First-principles data

## Te₁₋ₓSₓ (x = 0.373) (P3₁21), random alloy
HSE results
calculated bandgap: 1.3 eV

## Sc₂PtZn(111) surface (Fm3̄m), a half-occupied layer of Zn termination above Sc
r²SCAN results
surface energy γ: 1.4 J/m²